DFT results

formula; system; theory; P–Si distance for the bond formed in the reaction, in the product [Å]
H-covered Si(001)-2×1, strained by −3.0% in its plane; "reaction PH3(g) + H* → PH2* + H2(g) (exchange with a surface group; the two bonds swap partners) at a surface Si atom, 2.22 nm² cell"; r²SCAN+rVV10; 2.27